| Compound | Symmetry | System | Theory | E_form [eV] |
|---|---|---|---|---|
| NbNi7 | P-6m2, no. 187 | neutral vacant nickel site (site 1 of 3), niobium-rich, 24 atoms/cell | PBEsol | 1.77 |